Within PBEsol on HSE06 bands + SOC, GaAlP₂ (R3m, rhombohedral) is found to have a μh,ab (300 K) of 164.8 cm²/Vs, a hole mobility along the c axis at room temperature of 122.4 cm²/Vs, a mean in-plane hole mobility at room temperature (plane of strain) of 164.8 cm²/Vs and a hole mobility μh normal to the plane of strain at room temperature of 122.4 cm²/Vs.
Within PET-OMat-S (machine-learned potential), TaAl₂W₃ (P4/mmm, tetragonal) is found to have a wavenumber of the lowest-lying optical phonon at the Brillouin zone centre (negative if imaginary) of 87.43 cm^-1.
Ta₂Ti₂CN₃ (P3m1, trigonal) was studied in MACE-MPA-0 (machine-learned potential), where its wavenumber of the lowest-lying optical phonon at the Brillouin zone centre (negative if imaginary) equals 76.80 cm^-1.
Within mBJ, InAl₃AsSb₃ (Amm2, orthorhombic) is found to have a calculated VBM–CBM gap of 1.0 eV.